Task: estimate the r2SCAN meta-GGA result for CsK2AsO4 in I-42m (-0.5% [110] uniaxial strain).
Answer: theoretical band gap 4.22 eV

Task: estimate the SCAN+rVV10 result for Fe2NiPd in P4/mmm (remark: doubtful).
Answer: mean Fermi velocity 5.190 10⁵ m/s

Q: What does vdW-DF-C09 give for an ultrathin sheet of indium monoselenide (InSe) (uniaxial Δa/a0 = +1.6% at fixed transverse dimensions, with a the shortest lattice vector)?
A: The theoretical smallest direct gap is 1.453 eV.

Task: estimate the PET-OMat-S (machine-learned potential) result for TiRu7 in Fm-3m.
Answer: formation energy -0.05 eV per atom